Computed values

Task: estimate the RPBE ΔSCF on r²SCAN+rVV10 geometries result for a surface Ru atom (bonded to 6 Al and 4 Ru, and to Cl of the adsorbate; 0.2 Å above the adsorbate-free surface's top heavy atom; one of 4 alike) beside intact adsorbed WCl5 on bare, unpassivated (110) RuAl (areal coverage of 1.00 per square nanometer) (remark: its lab check passed, but had no case like this; at best metastable, as a reacted form is lower).
Answer: core-level Ru 3d5/2 binding-energy shift (relative to the substrate's own line) 0.22 eV